compound; symmetry; theory; remark; result
RbBiSF2; C2/m; r2SCAN+rVV10; -; theoretical VBM–CBM gap 2.3 eV
ordered Hg0.25Zn0.75Se; I-42m; r2SCAN, averaged at 300 K; -; mean hole effective mass mh* 0.63 m0
Ga2SiHSe2; P-3m1; r2SCAN+rVV10; -; volume 22 Å3/atom
rock salt strontia; -; r2SCAN with independent particles and HSE06's gap, where absorption reaches 1 per μm; by direct transitions alone, 0.10 eV above the indirect gap; photon energy at which the absorption coefficient reaches 1 μm⁻¹ 4.89 eV
HgAs2O6; P-31m; HSE06+D3; -; ΔHf -1.1 eV atom⁻¹
Ta2W2Al11; C2/m; r2SCAN, from the Fermi surface; -; ⟨ωp⟩ 1.71 eV
orthorhombic perovskite LaTmO3; -; r2SCAN meta-GGA; -; "ion-clamped dielectric constant 4.26; wavenumber of the lowest optical phonon at the Γ point 77 1/cm; highest Γ-point phonon frequency including LO–TO splitting 636 1/cm; average frequency ω_avg of the polar lattice vibrations 121 1/cm"
Pd6SnTe2; I4mm; r2SCAN meta-GGA; -; volume 19 Å3/atom
PrNi2Si2; I4/mmm; phonons alone in r2SCAN, at 300 K; -; r2SCAN electron mean free path at 300 K 6.9 nm
SrHgAs2O7; P-1; r2SCAN meta-GGA; -; "ion-clamped dielectric constant 3.53; wavenumber of the lowest optical phonon at the Γ point 43 1/cm; highest Γ-point phonon frequency including LO–TO splitting 939 1/cm; lowest polar phonon frequency 53 1/cm; static birefringence 0.84"
LiNbWO6; P-421m; HSE06 hybrid DFT; -; theoretical lowest direct bandgap 3.98 eV
Sc2O2Se; P-3m1; r2SCAN meta-GGA; -; volume 14 Å3/atom